luzonite Ga0.75Al0.25As (space group P-43m, cubic), Mo substitutional on Al (Mo_Al), ordered phase of the alloy / DFT (r2SCAN) / molybdenum Bader net charge at a total defect charge of +1: 0.95 e / molybdenum Bader net charge at a total defect charge of -1: 0.69 e